DFT results

## tetragonal CsNa2Pb2Cl7 (I4/mmm)
HSE06 under pressure (with PBEsol's cells and pressures) results
least direct HSE06 gap's slope with the logarithm of the volume: 2.54 eV